Relaxed structures from a DFT study of B at the Σ19 (331)[1-10] symmetric tilt grain boundary in fcc Cu

They can include metastable forms and reference structures, such as a clean host or a free molecule. Learned potentials proposed many of the starting structures, and made any amorphous part.

A slab (BCu224), relaxed in r2SCAN with the first 40 atoms held:
225
Lattice="10.1135 0 0 5.0567 11.0209 0 0 0 35.09" pbc="T T F"
Cu 2.552 3.727 16.193
Cu 5.08 3.727 16.193
Cu 7.609 3.727 16.193
Cu 10.136 3.727 16.193
Cu 6.344 9.017 16.222
Cu 8.873 9.017 16.222
Cu 11.401 9.017 16.222
Cu 13.929 9.017 16.222
Cu 5.08 7.002 16.866
Cu 7.609 7.002 16.866
Cu 10.136 7.002 16.866
Cu 12.665 7.002 16.866
Cu 1.288 1.802 16.977
Cu 3.816 1.802 16.977
Cu 6.344 1.802 16.977
Cu 8.873 1.802 16.977
Cu 3.816 5.092 17.889
Cu 6.344 5.092 17.889
Cu 8.873 5.092 17.889
Cu 11.401 5.092 17.889
Cu 6.344 10.6 18.014
Cu 8.873 10.6 18.014
Cu 11.401 10.6 18.014
Cu 13.929 10.6 18.014
Cu 3.816 7.354 18.901
Cu 6.344 7.354 18.901
Cu 8.873 7.354 18.901
Cu 11.401 7.354 18.901
Cu 2.552 1.525 19.023
Cu 5.08 1.525 19.023
Cu 7.609 1.525 19.023
Cu 10.136 1.525 19.023
Cu 3.816 3.534 19.698
Cu 6.344 3.534 19.698
Cu 8.873 3.534 19.698
Cu 11.401 3.534 19.698
Cu 5.08 9.261 19.727
Cu 7.609 9.261 19.727
Cu 10.136 9.261 19.727
Cu 12.665 9.261 19.727
Cu 1.291 0.406 6.471
Cu 3.819 0.406 6.471
Cu 6.348 0.406 6.471
Cu 8.876 0.406 6.471
Cu 5.084 5.935 6.474
Cu 7.612 5.935 6.475
Cu 10.141 5.935 6.474
Cu 12.669 5.935 6.475
Cu 3.82 3.914 7.165
Cu 6.348 3.915 7.165
Cu 8.877 3.915 7.165
Cu 11.405 3.914 7.165
Cu 5.083 9.421 7.181
Cu 7.612 9.422 7.181
Cu 10.14 9.422 7.181
Cu 12.668 9.421 7.18
Cu 2.554 1.916 7.945
Cu 5.083 1.916 7.945
Cu 7.611 1.916 7.945
Cu 10.139 1.916 7.946
Cu 3.818 7.436 7.968
Cu 6.346 7.436 7.968
Cu 8.875 7.436 7.968
Cu 11.403 7.436 7.968
Cu 2.554 5.366 8.825
Cu 5.082 5.366 8.825
Cu 7.61 5.366 8.826
Cu 10.139 5.366 8.825
Cu 6.346 10.882 8.837
Cu 8.874 10.882 8.838
Cu 11.403 10.882 8.838
Cu 13.931 10.882 8.837
Cu 3.817 3.309 9.616
Cu 6.345 3.309 9.616
Cu 8.874 3.309 9.616
Cu 11.402 3.309 9.616
Cu 5.081 8.852 9.646
Cu 7.609 8.853 9.645
Cu 10.138 8.852 9.646
Cu 12.666 8.853 9.645
Cu 3.817 6.822 10.445
Cu 6.346 6.822 10.445
Cu 8.874 6.823 10.445
Cu 11.402 6.823 10.445
Cu 2.553 1.295 10.456
Cu 5.081 1.295 10.456
Cu 7.61 1.295 10.456
Cu 10.138 1.295 10.457
Cu 2.553 4.757 11.241
Cu 5.081 4.757 11.241
Cu 7.61 4.757 11.241
Cu 10.138 4.757 11.241
Cu 6.346 10.31 11.305
Cu 8.874 10.309 11.305
Cu 11.403 10.309 11.305
Cu 13.931 10.309 11.305
Cu 1.289 2.721 12.087
Cu 3.817 2.721 12.087
Cu 6.345 2.721 12.087
Cu 8.874 2.721 12.087
Cu 5.081 8.292 12.1
Cu 7.61 8.292 12.099
Cu 10.138 8.292 12.101
Cu 12.667 8.292 12.099
Cu 3.817 6.218 12.858
Cu 6.345 6.218 12.858
Cu 8.874 6.218 12.858
Cu 11.402 6.218 12.858
Cu 2.553 0.717 12.972
Cu 5.081 0.716 12.971
Cu 7.609 0.717 12.972
Cu 10.138 0.716 12.972
Cu 2.554 4.171 13.688
Cu 5.082 4.171 13.688
Cu 7.61 4.171 13.688
Cu 10.139 4.171 13.688
Cu 6.346 9.752 13.808
Cu 8.874 9.752 13.808
Cu 11.403 9.752 13.807
Cu 13.931 9.752 13.807
Cu 5.084 7.679 14.487
Cu 7.612 7.679 14.486
Cu 10.14 7.679 14.488
Cu 12.669 7.679 14.486
Cu 1.291 2.16 14.575
Cu 3.82 2.159 14.575
Cu 6.347 2.159 14.575
Cu 8.876 2.16 14.575
Cu 3.818 5.635 15.271
Cu 6.347 5.635 15.271
Cu 8.875 5.635 15.271
Cu 11.403 5.635 15.272
Cu 2.553 0.103 15.591
Cu 5.082 0.103 15.591
Cu 7.61 0.103 15.591
Cu 10.138 0.103 15.592
Cu 5.08 5.65 20.304
Cu 7.605 5.652 20.293
Cu 10.137 5.651 20.287
Cu 12.669 5.653 20.292
Cu 1.29 0.152 20.636
Cu 3.817 0.155 20.63
Cu 6.346 0.155 20.629
Cu 8.872 0.152 20.635
Cu 3.822 7.705 21.319
Cu 6.336 7.705 21.32
Cu 8.87 7.702 21.314
Cu 11.402 7.702 21.313
Cu 2.55 2.187 21.423
Cu 5.08 2.19 21.419
Cu 7.61 2.188 21.422
Cu 10.137 2.18 21.397
Cu 3.814 4.266 22.099
Cu 6.342 4.266 22.099
Cu 8.865 4.277 22.069
Cu 11.406 4.276 22.07
Cu 5.078 9.711 22.234
Cu 7.608 9.706 22.226
Cu 10.136 9.704 22.225
Cu 12.663 9.706 22.226
Cu 5.077 6.257 22.929
Cu 7.591 6.272 22.901
Cu 10.136 6.267 22.892
Cu 12.679 6.272 22.901
Cu 3.815 0.73 23.048
Cu 6.342 0.731 23.047
Cu 1.285 0.733 23.069
Cu 8.872 0.733 23.069
Cu 10.136 2.816 23.728
Cu 2.548 2.799 23.816
Cu 5.079 2.802 23.803
Cu 7.611 2.8 23.816
Cu 8.871 8.242 23.824
Cu 11.401 8.242 23.824
Cu 3.816 8.254 23.832
Cu 6.342 8.253 23.832
Cu 8.836 4.871 24.517
Cu 11.435 4.871 24.517
Cu 3.818 4.827 24.594
Cu 6.338 4.827 24.594
Cu 5.078 10.294 24.693
Cu 7.604 10.299 24.676
Cu 10.135 10.288 24.667
Cu 12.666 10.298 24.675
Cu 10.136 6.777 25.448
Cu 3.812 1.326 25.457
Cu 6.346 1.326 25.456
Cu 1.278 1.352 25.525
Cu 8.879 1.353 25.523
Cu 5.079 6.807 25.461
Cu 7.602 6.805 25.459
Cu 12.67 6.805 25.458
Cu 10.135 3.533 26.028
Cu 2.545 3.393 26.245
Cu 5.079 3.377 26.232
Cu 7.613 3.392 26.246
Cu 6.345 8.835 26.284
Cu 8.878 8.818 26.263
Cu 11.393 8.818 26.263
Cu 13.926 8.835 26.284
Cu 3.809 5.408 27.143
Cu 6.349 5.408 27.144
Cu 7.651 10.879 27.129
Cu 10.137 10.901 27.124
Cu 12.622 10.879 27.128
B 10.132 1.899 27.169
Cu 8.873 5.399 27.157
Cu 11.398 5.399 27.156
Cu 5.08 10.88 27.197
Cu 3.842 1.883 27.897
Cu 6.317 1.883 27.897
Cu 5.08 7.404 27.932
Cu 7.611 7.389 27.932
Cu 10.136 7.389 27.922
Cu 12.663 7.389 27.931
Cu 10.135 3.595 28.421
Cu 1.484 1.572 28.451
Cu 8.673 1.571 28.458
Cu 2.554 3.841 28.618
Cu 7.605 3.839 28.619
Cu 5.08 3.896 28.608
Cu 8.882 9.398 28.63
Cu 11.395 9.397 28.63
Cu 6.365 9.414 28.653
Cu 13.911 9.414 28.653
